Computed values

## NiCu6Au12 in R-3
DFT-r2SCAN results
minimum copper–gold bond distance d_min: 2.69 Å
distance between nearest gold atoms: 2.74 Å
minimum nickel–gold bond distance d_min: 2.81 Å